Computed values

Q: What does HSE06 with spin-orbit coupling where it matters, at 300 K give for InGeSe in R-3m (carriers: electrons)?
A: The electron density-of-states effective mass (HSE06) is 0.08 mₑ.

Task: estimate the HSE06 with spin-orbit coupling where it matters, at 300 K result for Ag2InBS4 in I-4.
Answer: electron density-of-states effective mass (HSE06) 0.22 mₑ

Task: estimate the HSE06 with spin-orbit coupling where it matters, at 300 K result for InGeTe in #166.
Answer: electron density-of-states effective mass (HSE06) 0.06 mₑ

Task: estimate the HSE06 with spin-orbit coupling where it matters, at 300 K result for In4Se3S in R3m (carriers: electrons).
Answer: electron density-of-states effective mass (HSE06) 0.14 mₑ

Q: What does HSE06 with spin-orbit coupling where it matters, at 300 K give for zinc-blende indium arsenide in #216?
A: The electron density-of-states effective mass (HSE06) is 0.02 mₑ.

Task: estimate the HSE06 with spin-orbit coupling where it matters, at 300 K result for 2H-molybdenum disulphide.
Answer: electron density-of-states effective mass (HSE06) 3.70 mₑ

Q: What does HSE06 with spin-orbit coupling where it matters, at 300 K give for Li2SbF5 in Cm?
A: The electron density-of-states effective mass (HSE06) is 3.03 mₑ.

Task: estimate the HSE06 with spin-orbit coupling where it matters, at 300 K result for SnHgTl2S4 in #121.
Answer: electron density-of-states effective mass (HSE06) 0.55 mₑ